Calculations on the (100) surface of ordered InP0.6Sb0.4 (C2, No. 5) (4.8 Å thick film) with DFT (r2SCAN) yield a specific surface energy of 0.8 J m⁻².
Calculations on Cd2Hg8Se3STe6 (Pm, No. 6) with DFT (r2SCAN) yield a formation energy from the elements of -0.3 eV per atom.
Calculations on the Vac_Ce[0] defect in cerium nickel silicide (CeNi2Si2) (I4/mmm, No. 139) (25-atom supercell, referenced to the pure elements) with PET-OMat-S (machine-learned potential) yield a formation energy of 4.3 eV.
Calculations on the (10-10) surface of Ba3Se2Po (P-3m1, No. 164) (12.3 Å thick film) with HISS+SOC yield a computed bandgap of 1.8 eV.
Calculations on intermetallic Zr2VCu3 (R-3m, No. 166) with DFT-PBEsol yield a volume per atom of 15 A^3/atom.
With SevenNet-l3i5 (machine-learned potential), we obtain for MgCoGa2 (P21/c) a lowest Γ-point phonon frequency excluding acoustic modes (imaginary reported as negative) of 57.95 cm⁻¹.
With DFT-PBEsol, we obtain for a neutral Pd vacancy (next to 4 Mg, 6 Pd and 2 Y) in Mg2YPd5 (I4/mmm) (32-atom cell) a DOS near E_F (about ±0.4 eV) of 0.354 states/eV per atom.
Calculations on the Si_Sn[0] defect (next to 2 C) in Sn2Si5C6Ge (P1, No. 1) (28-atom supercell, referenced to the pure elements) with PET-MAD-S 1.6 (machine-learned potential) yield a formation energy of -1.8 eV.